Crystal & Symmetry & System & Theory & Remark & Result \\
\hline
NbNiH3 & Cmcm & - & DFT (r2SCAN) & - & √⟨v_F²⟩ 3.29 10⁵ m/s; plasma frequency along the a axis 3.04 eV; ωp,b 2.99 eV; plasma frequency for light polarized along c 3.55 eV \\
Ta₃W₂ & I4/mmm, #139 & - & r²SCAN+rVV10 & - & spectral width of the hyperbolic region 0.00 eV; CIELAB chroma 3; CIE 1976 lightness (L*) 78; CIE a* 0.00; color coordinate b* 3; smallest principal value of ħω_p 6.13 eV \\
AcRh₃O₆ & C2/m, #12 & - & DFT (r2SCAN) & - & elastic shear modulus 60 GPa; elastic modulus (E) 157 GPa \\
chalcopyrite AgInS2 & I-42d & temperature: 600, bands: hse06, carriers: holes, doping: 19 & AMSET without the carriers' screening of phonons (r²SCAN's bands fitted to HSE06's, with spin-orbit coupling) & - & AMSET-calculated hole mobility μh at 600 K 10 cm²/Vs; AMSET hole mobility along the second-best axis at 600 K 9 cm²/Vs; ratio of POP to total scattering rate for holes in the pristine crystal at T = 600 K 87 %; 1/τ_POP (holes, pure crystal, 600 K) 155.0 per ps; μp from AMSET at 600 K and 10¹⁹ holes/cm³ 8 cm²/Vs; hole conductivity σp from AMSET (10¹⁹ holes/cm³, 600 K) 13 S/cm \\
Mn₄Al₄Si₃ & I4/mmm, #139 & - & DFT (r2SCAN) & - & bulk modulus B 155 GPa \\
LaNi₁₂ & I4/mmm, #139 & - & r²SCAN, quasi-harmonic to first order & - & mean linear thermal expansion coefficient at 300 K from r2SCAN 11.9 ×10⁻⁶ K⁻¹; average linear thermal expansion coefficient from 300 to 1000 K calculated with r2SCAN 12.7 ×10⁻⁶ K⁻¹; r2SCAN Grüneisen parameter γ at 300 K 1.73; αV BT (300 K, r²SCAN) 5.65 MPa/K \\
FeNi₂Pt(113) surface & P4₂/mmc, #131 & - & DFT (r2SCAN) & - & E_surf 2.2 J/m² \\
Os₄Te₃Se₂S₃ & R3, #146 & - & r²SCAN+rVV10 & - & elastic shear modulus 115 GPa; elastic modulus (E) 282 GPa \\
Cu₂VTe₂ & R-3m, #166 & - & HSE06+D3 & - & average volume per atom 20 Å³/atom \\
Ge₃Si₃As & Pnma, #62 & - & r²SCAN, from the Fermi surface & - & average Drude plasma frequency 3.22 eV \\
Sn₃As₄ & P-43m, #215 & temperature: 300 & r²SCAN+rVV10 & - & c-axis κ_lat at 300 K from first-principles Boltzmann transport (r²SCAN) 9.52 W/(m·K); increase in lattice thermal conductivity on isotopic purification at 300 K (dispersion-corrected r2SCAN) 3.9 % \\
Pb₂ZrTiO₆(01-12) surface & R3m, #160 & - & DFT (r2SCAN) & perhaps lowered by a distortion & E_surf 1.0 J/m² \\
LiRu₇Rh₄ & P3m1, #156 & - & DFT (PBEsol) & - & ΔEf 0.0 eV atom⁻¹ \\
BeB₂C₂(100) surface & Pbcn, #60 & - & DFT (r2SCAN) & may be polar & E_surf 1.9 J/m² \\
LiHoS2 & P-421m & - & a thermal average over PBEsol's bands (fitted to HSE06's) & - & conduction-band conductivity mass m*σ based on HSE06 band energies 0.527 mₑ \\
CaScAsF₂ & P6₃mc, #186 & - & DFT (r2SCAN) & - & elastic shear modulus 42 GPa; elastic modulus (E) 107 GPa \\